Crystal; Case; Method; Work function [eV]
HfS4V; 2D sheet, both in-plane lattice constants changed by +4%; RPBE; 6.18